fcc lanthanum, r2SCAN structure
functional: LAK + Boltzmann transport with a constant relaxation time
remark: the same calculation in r2SCAN missed its lab check on Hall coefficients for a constant mean free path; the structure isn't fully relaxed; the lattice has imaginary phonons at 295 K in one or more functionals
normal Hall coefficient at 295 K (low field, negative for n-type conduction): -0.342 ×10⁻¹⁰ m³/C

orthorhombic La2Ni3 (space group Cmce, No. 64), r2SCAN structure, axes a < c < b
functional: PBEsol + Boltzmann transport with a constant relaxation time
remark: the same calculation in r2SCAN missed its lab check on Hall coefficients for a constant mean free path; the mean Hall coefficient's sign depends on the scattering that is assumed
ordinary RH (B ∥ a, B → 0, 295 K): 1.91 ×10⁻¹⁰ m³/C
295 K ordinary Hall coeff. (low field, B along b, − for electrons, + for holes): 4.15 ×10⁻¹⁰ m³/C
initial slope dρ_H/dB of the ordinary Hall resistivity at 295 K for B ∥ c (negative if electron-like): -0.774 ×10⁻¹⁰ m³/C
ordinary Hall coefficient R0 in the weak-field limit at 295 K, averaged over directions (negative for electron-like carriers): 1.76 ×10⁻¹⁰ m³/C

Cu2ZrIn (space group Fm-3m), r2SCAN structure
functional: r2SCAN + SOC + Boltzmann transport with a constant relaxation time
remark: the same calculation in r2SCAN missed its lab check on Hall coefficients for a constant mean free path
normal Hall coefficient at 295 K (low field, negative for n-type conduction): -2.42 ×10⁻¹⁰ m³/C

orthorhombic Mg2Pb (magnesium plumbide) (space group Pnma, No. 62), r2SCAN structure, axes b < a < c
functional: HSE06 + Boltzmann transport with a constant mean free path
remark: the same calculation in r2SCAN missed its lab check; a component's sign depends on the scattering that is assumed
ordinary RH (B ∥ a, B → 0, 295 K): 0.499 ×10⁻¹⁰ m³/C
295 K ordinary Hall coeff. (low field, B along b, − for electrons, + for holes): -12.6 ×10⁻¹⁰ m³/C
initial slope dρ_H/dB of the ordinary Hall resistivity at 295 K for B ∥ c (negative if electron-like): -1.32 ×10⁻¹⁰ m³/C
ordinary Hall coefficient R0 in the weak-field limit at 295 K, averaged over directions (negative for electron-like carriers): -4.48 ×10⁻¹⁰ m³/C

B2 AuCd, r2SCAN structure
functional: HSE06 + Boltzmann transport with a constant mean free path
remark: the same calculation in r2SCAN missed its lab check; the lattice has imaginary phonons at 295 K in one or more functionals; the mean Hall coefficient's sign depends on the scattering that is assumed
normal Hall coefficient at 295 K (low field, negative for n-type conduction): 0.475 ×10⁻¹⁰ m³/C

LiC6 (space group P6/mmm), r2SCAN structure
functional: HSE06 + Boltzmann transport with a constant mean free path
remark: the same calculation in r2SCAN missed its lab check; so anisotropic that a polycrystal's value can lie far from the mean
ordinary RH (B ∥ a, B → 0, 295 K): -3.76 ×10⁻¹⁰ m³/C
initial slope dρ_H/dB of the ordinary Hall resistivity at 295 K for B ∥ c (negative if electron-like): -0.073 ×10⁻¹⁰ m³/C
ordinary Hall coefficient R0 in the weak-field limit at 295 K, averaged over directions (negative for electron-like carriers): -2.53 ×10⁻¹⁰ m³/C

hexagonal Zr5NiSb3 (space group P6_3/mcm, No. 193), r2SCAN structure
functional: LAK + Boltzmann transport with a constant relaxation time
remark: the same calculation in r2SCAN missed its lab check on Hall coefficients for a constant mean free path; the mean Hall coefficient's sign depends on the scattering that is assumed; so anisotropic that a polycrystal's value can lie far from the mean
ordinary RH (B ∥ a, B → 0, 295 K): -0.057 ×10⁻¹⁰ m³/C
initial slope dρ_H/dB of the ordinary Hall resistivity at 295 K for B ∥ c (negative if electron-like): -8.31 ×10⁻¹⁰ m³/C
ordinary Hall coefficient R0 in the weak-field limit at 295 K, averaged over directions (negative for electron-like carriers): -2.81 ×10⁻¹⁰ m³/C

orthorhombic LuSn2 (space group Cmcm, No. 63), r2SCAN structure, axes c < a < b
functional: HSE06 + Boltzmann transport with a constant relaxation time
remark: the same calculation in r2SCAN missed its lab check on Hall coefficients for a constant mean free path; the mean Hall coefficient's sign depends on the scattering that is assumed
ordinary RH (B ∥ a, B → 0, 295 K): -0.895 ×10⁻¹⁰ m³/C
295 K ordinary Hall coeff. (low field, B along b, − for electrons, + for holes): -1.16 ×10⁻¹⁰ m³/C
initial slope dρ_H/dB of the ordinary Hall resistivity at 295 K for B ∥ c (negative if electron-like): -1.54 ×10⁻¹⁰ m³/C
ordinary Hall coefficient R0 in the weak-field limit at 295 K, averaged over directions (negative for electron-like carriers): -1.20 ×10⁻¹⁰ m³/C

YPdGe (space group Imm2), r2SCAN structure, axes a < c < b
functional: r2SCAN + Boltzmann transport with a constant mean free path
remark: this method missed its lab check; so anisotropic that a polycrystal's value can lie far from the mean
ordinary RH (B ∥ a, B → 0, 295 K): 1.20 ×10⁻¹⁰ m³/C
295 K ordinary Hall coeff. (low field, B along b, − for electrons, + for holes): 6.85 ×10⁻¹⁰ m³/C
initial slope dρ_H/dB of the ordinary Hall resistivity at 295 K for B ∥ c (negative if electron-like): 6.82 ×10⁻¹⁰ m³/C
ordinary Hall coefficient R0 in the weak-field limit at 295 K, averaged over directions (negative for electron-like carriers): 4.96 ×10⁻¹⁰ m³/C

hexagonal LaMgCu2 (space group P6_3/mmc, No. 194), r2SCAN structure
functional: LAK + Boltzmann transport with a constant mean free path
remark: the same calculation in r2SCAN missed its lab check; so anisotropic that a polycrystal's value can lie far from the mean
ordinary RH (B ∥ a, B → 0, 295 K): 2.18 ×10⁻¹⁰ m³/C
initial slope dρ_H/dB of the ordinary Hall resistivity at 295 K for B ∥ c (negative if electron-like): 0.015 ×10⁻¹⁰ m³/C
ordinary Hall coefficient R0 in the weak-field limit at 295 K, averaged over directions (negative for electron-like carriers): 1.46 ×10⁻¹⁰ m³/C

half-Heusler MgCuSb (space group F-43m, No. 216), r2SCAN structure
functional: LAK + Boltzmann transport with a constant mean free path
remark: the same calculation in r2SCAN missed its lab check
normal Hall coefficient at 295 K (low field, negative for n-type conduction): 3.07 ×10⁻¹⁰ m³/C

orthorhombic LaAl (space group Cmcm, No. 63), r2SCAN structure, axes c < b < a
functional: LAK + Boltzmann transport with a constant relaxation time
remark: the same calculation in r2SCAN missed its lab check on Hall coefficients for a constant mean free path; so anisotropic that a polycrystal's value can lie far from the mean
ordinary RH (B ∥ a, B → 0, 295 K): -14.1 ×10⁻¹⁰ m³/C
295 K ordinary Hall coeff. (low field, B along b, − for electrons, + for holes): 14.8 ×10⁻¹⁰ m³/C
initial slope dρ_H/dB of the ordinary Hall resistivity at 295 K for B ∥ c (negative if electron-like): -23.2 ×10⁻¹⁰ m³/C
ordinary Hall coefficient R0 in the weak-field limit at 295 K, averaged over directions (negative for electron-like carriers): -7.48 ×10⁻¹⁰ m³/C